Relaxed structures from a DFT study of W on Al's site at the coherent twin boundary on (111) in Al3Sc (Pm-3m); a mirror twin

They can include metastable forms, forms that only their symmetry keeps from distorting, and reference structures, such as a clean host or a free molecule. Many lattices were held, and may come from another functional. Learned potentials proposed many of the starting structures, and made any amorphous part.

A periodic cell with the fault and a point defect at one site (125 Al, 42 Sc and 1 W atoms), relaxed in r2SCAN:
168
Lattice="8.668 -5.0045 0 0 10.0089 0 0 0 32.944" pbc="T T T"
Sc 5.773 -3.332 1.229
Al 8.664 -3.332 1.233
Al 1.441 -0.833 1.231
Al 4.329 -0.833 1.233
Al 7.221 -0.832 1.231
Sc 2.883 1.671 1.229
Al 5.775 1.667 1.229
Sc 8.667 1.669 1.221
Al 1.441 4.173 1.23
Al 4.329 4.173 1.228
Al 7.222 4.174 1.229
Al 2.885 6.674 1.23
Sc 8.667 -4.999 3.598
Al 7.227 -2.495 3.588
Al 2.885 -0.007 3.588
Sc 5.774 -0.001 3.598
Al 1.45 2.509 3.601
Al 4.315 2.499 3.588
Al 7.231 2.498 3.571
Al 0 5.006 3.593
Sc 2.886 5.007 3.59
Al 5.772 5.023 3.588
Al 1.443 7.506 3.593
Al 4.331 7.499 3.601
Al 7.235 -4.164 5.935
Al 5.769 -1.684 5.933
Al 4.334 0.821 5.935
Al 1.454 0.85 5.933
Sc 5.811 3.318 5.887
Al 1.454 5.833 5.949
Al 7.23 0.827 5.953
Sc 0 3.345 5.979
Al 2.941 3.373 6.024
Al 4.328 5.776 6.024
Al 0.01 8.339 5.953
Sc 2.882 8.336 5.979
Al 8.661 -3.436 8.291
Sc 5.799 -3.302 8.291
Al 4.417 -0.779 8.291
Al 7.135 -0.761 8.291
Sc 2.87 1.634 8.291
Al 5.75 1.686 8.291
W 4.414 4.124 8.291
Al 1.664 4.216 8.291
Al 7.194 4.186 8.291
Al 2.959 6.46 8.291
Sc 0.029 6.656 8.291
Al 1.337 9.214 8.291
Al 7.235 -4.164 10.647
Al 5.769 -1.684 10.649
Al 4.334 0.821 10.647
Al 7.23 0.827 10.629
Al 1.454 0.85 10.649
Sc 0 3.345 10.603
Al 2.941 3.373 10.557
Al 1.454 5.833 10.632
Al 4.328 5.776 10.557
Al 0.01 8.339 10.629
Sc 2.882 8.336 10.603
Sc 5.811 3.318 10.695
Sc 8.667 -4.999 12.984
Al 7.227 -2.495 12.994
Al 2.885 -0.007 12.994
Sc 5.774 -0.001 12.984
Al 1.45 2.509 12.981
Al 4.315 2.499 12.994
Al 7.231 2.498 13.011
Al 0 5.006 12.988
Sc 2.886 5.007 12.991
Al 5.772 5.023 12.994
Al 1.443 7.506 12.988
Al 4.331 7.499 12.981
Al 8.664 -3.332 15.348
Al 4.329 -0.833 15.348
Sc 5.773 -3.332 15.353
Al 1.441 -0.833 15.35
Al 7.221 -0.832 15.35
Sc 2.883 1.671 15.353
Al 5.775 1.667 15.353
Sc 8.667 1.669 15.361
Al 1.441 4.173 15.352
Al 4.329 4.173 15.354
Al 7.222 4.174 15.353
Al 2.885 6.674 15.352
Al 7.22 -4.169 17.711
Sc 2.885 -1.665 17.711
Al 5.775 -1.665 17.71
Sc 8.663 -1.666 17.711
Al 1.44 0.836 17.71
Al 4.331 0.836 17.711
Al 7.219 0.836 17.713
Al 2.886 3.341 17.709
Sc 5.776 3.338 17.711
Al 8.664 3.339 17.713
Al 1.442 5.84 17.712
Al 4.328 5.839 17.709
Sc 8.664 -5.002 20.078
Al 4.329 -2.5 20.07
Al 7.221 -2.5 20.07
Al 2.886 0.001 20.07
Sc 5.774 0.002 20.078
Al 8.664 0.001 20.071
Al 1.44 2.505 20.07
Al 4.332 2.505 20.071
Al 7.219 2.505 20.072
Sc 2.886 5.006 20.077
Al 5.775 5.004 20.071
Al 1.442 7.509 20.071
Sc 5.775 -3.335 22.437
Al 8.665 -3.333 22.421
Al 1.443 -0.833 22.421
Al 4.33 -0.833 22.421
Al 7.221 -0.833 22.421
Sc 2.887 1.67 22.437
Al 5.776 1.671 22.42
Sc 8.665 1.67 22.437
Al 1.44 4.171 22.42
Al 4.332 4.172 22.42
Al 7.219 4.171 22.42
Al 2.886 6.676 22.42
Al 7.295 -4.212 24.763
Sc 8.666 -1.666 24.763
Al 5.776 -1.581 24.763
Al 1.368 0.793 24.763
Al 4.406 0.793 24.763
Al 7.147 0.793 24.763
Sc 5.775 3.338 24.763
Al 2.886 3.423 24.763
Al 8.665 3.423 24.763
Al 1.515 5.798 24.763
Al 4.257 5.798 24.763
Sc 2.887 8.341 24.763
Sc 5.775 -3.335 27.089
Al 8.665 -3.333 27.105
Al 1.443 -0.833 27.105
Al 4.33 -0.833 27.105
Al 7.221 -0.833 27.105
Sc 2.887 1.67 27.089
Al 5.776 1.671 27.106
Sc 8.665 1.67 27.088
Al 1.44 4.171 27.106
Al 4.332 4.172 27.106
Al 7.219 4.171 27.106
Al 2.886 6.676 27.106
Sc 8.664 -5.002 29.448
Sc 5.774 0.002 29.448
Sc 2.886 5.006 29.449
Al 4.329 -2.5 29.456
Al 7.221 -2.5 29.456
Al 2.886 0.001 29.456
Al 8.664 0.001 29.455
Al 1.44 2.505 29.456
Al 4.332 2.505 29.455
Al 7.219 2.505 29.454
Al 5.775 5.004 29.455
Al 1.442 7.509 29.455
Al 7.22 -4.169 31.815
Sc 2.885 -1.665 31.815
Al 5.775 -1.665 31.816
Sc 8.663 -1.666 31.815
Al 1.44 0.836 31.816
Al 4.331 0.836 31.815
Al 7.219 0.836 31.813
Al 2.886 3.341 31.817
Sc 5.776 3.338 31.815
Al 8.664 3.339 31.813
Al 1.442 5.84 31.814
Al 4.328 5.839 31.817

A periodic cell with the fault and a point defect at one site (125 Al, 42 Sc and 1 W atoms), relaxed in r2SCAN:
168
Lattice="8.668 -5.0045 0 0 10.0089 0 0 0 32.944" pbc="T T T"
Sc 5.786 -3.324 1.227
Al 1.464 -0.826 1.24
Al 4.337 -0.821 1.238
Al 7.229 -0.824 1.225
Al 0.017 1.68 1.24
Sc 2.905 1.677 1.224
Al 5.792 1.674 1.231
Al 1.458 4.167 1.238
Al 4.345 4.179 1.231
Al 7.231 4.175 1.229
Sc 0.014 6.672 1.227
Al 2.901 6.673 1.225
Al 4.333 -2.481 3.58
Al 7.223 -2.496 3.586
Sc 5.794 0.01 3.597
Al 4.346 2.509 3.585
Al 7.235 2.506 3.601
Al 0.018 4.993 3.58
Sc 2.906 5.013 3.597
Al 5.788 5.013 3.601
Sc 8.66 5 3.574
Al 1.45 7.503 3.586
Al 2.86 0.055 3.676
Al 1.478 2.449 3.676
Al 5.778 -1.67 5.944
Al 4.231 0.847 5.926
Al 7.215 0.847 5.944
Al 2.849 3.241 5.926
Al 1.443 5.839 5.944
Al 4.341 5.825 5.944
Al 7.314 -4.185 5.965
Sc 8.649 -1.635 5.963
W 1.434 0.828 5.963
Sc 5.775 3.334 5.961
Sc 2.908 8.308 5.963
Al 0.033 8.427 5.965
Al 1.382 -0.769 8.228
Al 0.024 1.581 8.228
Al 4.41 -0.799 8.304
Al 7.144 -0.81 8.303
Al 5.768 1.581 8.277
Sc 2.89 1.669 8.311
Sc 8.649 1.656 8.289
Al 1.513 4.218 8.304
Al 4.253 4.205 8.277
Al 7.275 4.2 8.291
Al 2.871 6.592 8.303
Sc 5.759 6.662 8.289
Sc 2.884 -1.665 10.623
Al 5.778 -1.681 10.636
Al 1.426 0.823 10.636
Al 4.329 0.83 10.647
Al 7.215 0.828 10.635
Sc 0 3.33 10.623
Al 2.883 3.334 10.647
Sc 5.766 3.329 10.627
Al 8.66 3.346 10.615
Al 1.433 5.844 10.636
Al 4.324 5.834 10.635
Al 7.228 5.827 10.615
Al 7.219 -2.508 12.991
Al 2.883 -0.002 12.99
Sc 5.775 -0.006 12.986
Al 8.662 -0.001 12.991
Al 1.439 2.498 12.99
Al 4.33 2.5 12.994
Al 7.219 2.498 12.99
Sc 2.883 5.004 12.986
Al 5.773 5.003 12.99
Sc 8.66 5 12.979
Al 1.438 7.506 12.991
Al 4.33 7.502 12.991
Al 8.664 -3.34 15.351
Al 4.329 -0.837 15.352
Al 7.218 -0.836 15.352
Sc 2.886 1.666 15.352
Al 5.775 1.665 15.351
Sc 8.665 1.667 15.355
Al 1.44 4.168 15.352
Al 4.33 4.168 15.351
Al 7.22 4.169 15.351
Al 2.885 6.669 15.352
Sc 5.776 6.671 15.355
Al 1.44 9.174 15.351
Al 5.776 -1.669 17.71
Sc 8.665 -1.67 17.71
Al 1.441 0.832 17.71
Al 4.33 0.832 17.71
Al 7.219 0.831 17.71
Al 2.886 3.334 17.71
Sc 5.775 3.334 17.709
Al 8.665 3.337 17.71
Al 1.443 5.836 17.71
Al 4.329 5.836 17.71
Al 7.222 5.836 17.71
Sc 2.886 8.339 17.71
Al 7.222 -2.503 20.07
Al 2.887 -0.002 20.07
Sc 5.776 -0.002 20.076
Al 8.666 -0.004 20.07
Al 1.441 2.501 20.07
Al 4.333 2.502 20.07
Al 7.219 2.502 20.07
Sc 2.887 5.003 20.076
Al 5.776 5.001 20.07
Sc 8.665 5.003 20.076
Al 1.444 7.506 20.07
Al 4.33 7.506 20.07
Al 8.666 -3.337 22.419
Al 4.331 -0.836 22.419
Al 7.223 -0.837 22.419
Sc 2.888 1.667 22.437
Al 5.777 1.669 22.419
Sc 8.666 1.667 22.437
Al 1.442 4.169 22.419
Al 4.334 4.169 22.419
Al 7.221 4.169 22.419
Al 2.887 6.674 22.419
Sc 5.776 6.671 22.437
Al 1.443 9.173 22.419
Al 7.297 -4.214 24.762
Sc 2.889 -1.668 24.763
Al 5.779 -1.583 24.762
Al 1.369 0.791 24.762
Al 4.408 0.791 24.762
Al 7.148 0.79 24.762
Sc 0 3.336 24.763
Sc 5.777 3.335 24.762
Al 2.889 3.422 24.762
Al 1.519 5.796 24.762
Al 4.259 5.795 24.762
Al -0.001 8.427 24.762
Sc 5.78 -3.336 27.085
Al 1.447 -0.833 27.105
Al 4.335 -0.834 27.105
Al 7.227 -0.835 27.106
Al 0.002 1.669 27.105
Sc 2.89 1.669 27.087
Al 5.781 1.672 27.105
Al 1.446 4.171 27.105
Al 4.338 4.17 27.105
Al 7.224 4.171 27.104
Sc 0.001 6.674 27.085
Al 2.89 6.676 27.106
Sc 0.003 0.002 29.448
Sc 5.783 0.003 29.446
Sc 2.894 5.007 29.446
Al 4.337 -2.499 29.455
Al 7.228 -2.499 29.456
Al 2.894 0.003 29.457
Al 1.449 2.505 29.457
Al 4.34 2.505 29.455
Al 7.227 2.506 29.453
Al 0.004 5.005 29.455
Al 5.784 5.005 29.453
Al 1.45 7.509 29.456
Al 7.231 -4.165 31.816
Sc 2.898 -1.662 31.82
Al 5.785 -1.66 31.816
Al 1.454 0.84 31.815
Al 4.344 0.839 31.813
Al 7.231 0.838 31.813
Sc 0.01 3.34 31.82
Al 2.899 3.343 31.813
Sc 5.787 3.341 31.813
Al 1.456 5.84 31.816
Al 4.341 5.843 31.813
Al 0.009 8.345 31.816

A periodic cell with the fault and a point defect at one site (125 Al, 42 Sc and 1 W atoms), relaxed in r2SCAN:
168
Lattice="8.668 -5.0045 0 0 10.0089 0 0 0 32.944" pbc="T T T"
Sc 5.8 -3.322 1.229
Al 1.457 -0.831 1.246
Al 4.348 -0.832 1.232
Al 7.225 -0.805 1.224
Al 0.009 1.677 1.246
Sc 2.882 1.664 1.207
Al 1.453 4.181 1.232
Al 7.238 4.179 1.231
Sc 0.023 6.684 1.229
Al 2.915 6.659 1.224
Al 5.755 1.726 1.318
Al 4.372 4.121 1.318
Al 7.228 -2.518 3.595
Sc 5.796 -0.033 3.605
Al 8.666 0.002 3.598
Al 2.922 0.092 3.616
Al 1.54 2.485 3.616
W 4.332 2.501 3.589
Al 7.118 2.518 3.574
Al 5.74 4.905 3.574
Sc 2.869 5.036 3.605
Sc 8.667 5.004 3.6
Al 1.433 7.518 3.595
Al 4.335 7.504 3.598
Al 4.294 0.883 5.866
Al 2.912 3.277 5.866
Al 8.652 3.322 5.934
Al 7.203 5.832 5.934
Al 5.753 -1.658 5.962
Sc 8.646 -1.682 5.971
Al 1.42 0.82 5.953
Al 7.214 0.82 5.954
Sc 5.775 3.334 5.987
Al 1.44 5.811 5.962
Al 4.318 5.837 5.954
Sc 2.866 8.329 5.971
Al 8.641 -3.434 8.29
Al 4.387 -0.795 8.288
Al 7.131 -0.805 8.302
Al 5.75 1.566 8.282
Sc 2.861 1.652 8.294
Sc 8.646 1.651 8.292
Al 1.505 4.197 8.288
Al 4.231 4.197 8.282
Al 7.276 4.201 8.292
Al 2.868 6.578 8.302
Sc 5.753 6.663 8.292
Al 1.347 9.2 8.29
Al 5.759 -1.681 10.637
Sc 8.649 -1.68 10.621
Al 1.425 0.823 10.636
Al 4.315 0.822 10.632
Al 7.206 0.825 10.636
Al 2.869 3.326 10.632
Sc 5.758 3.324 10.614
Al 8.648 3.324 10.635
Al 1.424 5.828 10.637
Al 4.317 5.828 10.636
Al 7.203 5.827 10.635
Sc 2.869 8.33 10.621
Al 7.205 -2.513 12.987
Al 2.873 -0.007 12.988
Sc 5.762 -0.009 12.981
Al 8.652 -0.005 12.986
Al 1.43 2.492 12.988
Al 4.317 2.492 12.987
Al 7.207 2.494 12.987
Sc 2.873 4.995 12.981
Al 5.763 4.995 12.987
Sc 8.652 4.995 12.981
Al 1.426 7.496 12.987
Al 4.321 7.495 12.986
Al 8.657 -3.344 15.349
Al 4.324 -0.84 15.349
Al 7.211 -0.839 15.349
Al 5.767 1.663 15.346
Al 1.435 4.165 15.349
Al 4.324 4.163 15.346
Al 7.213 4.165 15.348
Al 2.879 6.664 15.349
Al 1.432 9.169 15.349
Sc 2.877 1.661 15.351
Sc 8.657 1.662 15.35
Sc 5.768 6.666 15.35
Al 5.774 -1.67 17.707
Sc 8.663 -1.671 17.706
Al 1.437 0.83 17.708
Al 4.329 0.83 17.708
Al 7.218 0.831 17.708
Al 2.884 3.334 17.708
Sc 5.773 3.333 17.705
Al 8.662 3.335 17.708
Al 1.441 5.835 17.707
Al 4.328 5.835 17.708
Al 7.219 5.834 17.708
Sc 2.884 8.338 17.706
Al 4.334 -2.5 20.068
Al 7.226 -2.501 20.068
Sc 0.001 0.001 20.075
Al 2.891 -0.001 20.068
Sc 5.78 0.001 20.074
Al 1.445 2.504 20.068
Al 4.336 2.504 20.067
Al 7.223 2.504 20.067
Al 0.002 5.004 20.068
Sc 2.891 5.005 20.074
Al 5.78 5.004 20.067
Al 1.447 7.509 20.068
Sc 5.786 -3.332 22.436
Al 1.453 -0.83 22.419
Al 4.34 -0.83 22.418
Al 7.232 -0.83 22.418
Al 0.008 1.674 22.419
Sc 2.897 1.673 22.436
Al 5.787 1.675 22.418
Al 1.451 4.174 22.418
Al 4.344 4.174 22.418
Al 7.23 4.174 22.419
Sc 0.008 6.677 22.436
Al 2.897 6.678 22.418
Al 7.312 -4.206 24.761
Sc 2.903 -1.661 24.762
Al 5.791 -1.574 24.762
Al 1.384 0.799 24.761
Al 4.421 0.799 24.762
Al 7.161 0.799 24.762
Sc 0.013 3.345 24.762
Sc 5.792 3.344 24.762
Al 2.903 3.429 24.762
Al 1.532 5.803 24.762
Al 4.272 5.802 24.762
Al 0.014 8.435 24.761
Sc 5.797 -3.326 27.084
Al 1.464 -0.824 27.104
Al 4.349 -0.825 27.106
Al 7.241 -0.824 27.106
Al 0.018 1.68 27.104
Sc 2.906 1.678 27.089
Al 5.796 1.681 27.107
Al 1.46 4.179 27.106
Al 4.354 4.178 27.107
Al 7.24 4.18 27.105
Sc 0.018 6.683 27.084
Al 2.907 6.683 27.106
Sc 0.02 0.011 29.445
Al 4.355 -2.492 29.458
Al 7.244 -2.49 29.456
Al 2.909 0.008 29.459
Sc 5.8 0.015 29.452
Al 1.462 2.515 29.459
Al 4.356 2.515 29.456
Al 7.243 2.515 29.454
Al 0.02 5.017 29.458
Sc 2.913 5.015 29.452
Al 5.8 5.015 29.454
Al 1.465 7.518 29.456
Al 7.246 -4.158 31.818
Sc 2.913 -1.662 31.823
Al 5.8 -1.66 31.81
Al 1.459 0.842 31.811
Al 4.366 0.847 31.826
Al 7.235 0.852 31.824
Sc 0.018 3.354 31.823
Al 2.916 3.357 31.826
Sc 5.804 3.351 31.812
Al 4.355 5.839 31.824
Al 1.462 5.853 31.81
Al 0.022 8.354 31.818

A periodic cell with the fault and a point defect at one site (125 Al, 42 Sc and 1 W atoms), relaxed in r2SCAN:
168
Lattice="8.668 -5.0045 0 0 10.0089 0 0 0 32.944" pbc="T T T"
Al 8.631 -3.433 1.211
Sc 5.76 -3.303 1.232
Al 4.328 -0.818 1.234
Al 7.222 -0.833 1.234
Sc 2.89 1.669 1.232
Al 1.456 4.157 1.234
W 7.223 4.17 1.232
Sc 0.019 6.64 1.232
Al 2.889 6.671 1.234
Al 1.342 9.191 1.211
Al 5.815 1.764 1.258
Al 4.435 4.154 1.258
Al 7.183 2.552 3.511
Al 5.801 4.945 3.511
Al 7.21 -2.504 3.599
Sc 0.005 0.003 3.625
Al 2.876 -0.009 3.584
Sc 5.756 -0.014 3.606
Al 8.642 0.011 3.605
Al 1.43 2.496 3.584
Al 4.315 2.491 3.6
Sc 2.866 4.992 3.606
Al 1.437 7.496 3.599
Al 4.331 7.478 3.605
Al 4.309 0.821 5.948
Al 7.202 0.834 5.942
Al 2.866 3.321 5.948
Al 8.64 3.318 5.939
Al 4.323 5.82 5.942
Al 7.194 5.823 5.939
Al 5.757 -1.677 5.954
Sc 8.643 -1.676 5.963
Al 1.427 0.824 5.954
Sc 5.752 3.321 5.972
Al 1.426 5.824 5.954
Sc 2.87 8.323 5.963
Al 8.647 -3.435 8.291
Al 4.387 -0.805 8.293
Al 7.13 -0.803 8.291
Al 5.756 1.573 8.294
Sc 2.868 1.656 8.298
Sc 8.644 1.658 8.29
Al 1.496 4.201 8.293
Al 4.241 4.198 8.294
Al 7.275 4.2 8.294
Al 2.87 6.576 8.291
Sc 5.758 6.657 8.29
Al 1.349 9.206 8.291
Al 5.761 -1.678 10.634
Sc 8.65 -1.679 10.621
Al 1.429 0.825 10.638
Al 4.317 0.824 10.637
Al 7.207 0.824 10.636
Al 2.872 3.326 10.637
Sc 5.761 3.326 10.623
Al 8.65 3.326 10.636
Al 1.427 5.828 10.634
Al 4.317 5.829 10.636
Al 7.206 5.828 10.636
Sc 2.871 8.331 10.621
Al 7.209 -2.51 12.988
Al 2.876 -0.006 12.989
Sc 5.766 -0.008 12.98
Al 8.656 -0.005 12.987
Al 1.433 2.494 12.989
Al 4.319 2.494 12.988
Al 7.211 2.494 12.988
Sc 2.876 4.997 12.98
Al 5.765 4.998 12.988
Sc 8.654 4.997 12.981
Al 1.431 7.498 12.988
Al 4.323 7.499 12.987
Al 8.661 -3.341 15.347
Al 4.329 -0.837 15.348
Al 7.216 -0.838 15.347
Al 5.772 1.663 15.348
Al 1.439 4.167 15.348
Al 4.327 4.167 15.348
Al 7.218 4.167 15.348
Al 2.883 6.668 15.347
Al 1.437 9.172 15.347
Sc 2.882 1.664 15.351
Sc 8.661 1.664 15.351
Sc 5.772 6.669 15.351
Al 7.225 -4.171 17.708
Sc 2.89 -1.668 17.705
Al 5.779 -1.667 17.707
Al 1.444 0.834 17.708
Al 4.336 0.834 17.707
Al 7.222 0.833 17.707
Sc 0 3.337 17.705
Al 2.89 3.338 17.707
Sc 5.779 3.336 17.706
Al 1.446 5.838 17.707
Al 4.333 5.838 17.707
Al 0 8.342 17.708
Al 4.34 -2.498 20.067
Al 7.231 -2.498 20.068
Sc 0.007 0.004 20.075
Al 2.897 0.002 20.067
Sc 5.786 0.004 20.075
Al 1.451 2.507 20.067
Al 4.342 2.507 20.068
Al 7.228 2.507 20.069
Al 0.007 5.007 20.067
Sc 2.896 5.009 20.075
Al 5.785 5.006 20.069
Al 1.453 7.511 20.068
Sc 5.791 -3.328 22.436
Al 1.458 -0.827 22.418
Al 4.346 -0.828 22.417
Al 7.237 -0.827 22.418
Al 0.013 1.676 22.418
Sc 2.902 1.675 22.435
Al 5.791 1.677 22.419
Al 1.456 4.177 22.417
Al 4.348 4.177 22.419
Al 7.234 4.177 22.419
Sc 0.013 6.68 22.436
Al 2.903 6.681 22.418
Al 7.315 -4.203 24.763
Sc 2.908 -1.657 24.758
Al 5.797 -1.574 24.763
Al 1.388 0.801 24.76
Al 4.426 0.802 24.76
Al 7.168 0.801 24.763
Sc 0.019 3.347 24.758
Sc 5.796 3.346 24.761
Al 2.908 3.432 24.76
Al 1.535 5.807 24.763
Al 4.278 5.807 24.763
Al 0.018 8.437 24.763
Sc 5.803 -3.325 27.092
Al 1.468 -0.823 27.103
Al 4.354 -0.824 27.104
Al 7.248 -0.825 27.107
Al 0.022 1.683 27.103
Sc 2.91 1.68 27.083
Al 5.8 1.68 27.107
Al 1.463 4.183 27.104
Al 4.355 4.183 27.107
Al 7.244 4.182 27.103
Sc 0.022 6.688 27.092
Al 2.909 6.69 27.107
Al 4.35 -2.486 29.45
Sc 0.025 0.014 29.444
Al 0.022 5.01 29.45
Al 7.246 -2.5 29.464
Al 2.911 0.011 29.457
Sc 5.803 0.007 29.451
Al 1.465 2.516 29.457
Al 4.351 2.512 29.453
Al 7.254 2.516 29.466
Sc 2.908 5.023 29.451
Al 5.806 5.024 29.466
Al 1.458 7.526 29.464
Sc 2.912 -1.656 31.817
Al 5.805 -1.677 31.807
Al 1.461 0.844 31.813
Al 4.349 0.839 31.829
Al 7.235 0.834 31.814
Sc 0.022 3.35 31.817
Al 2.902 3.347 31.829
Sc 5.775 3.334 31.797
Al 4.34 5.849 31.814
Al 1.45 5.866 31.807
Al 8.646 3.393 31.901
Al 7.262 5.791 31.901
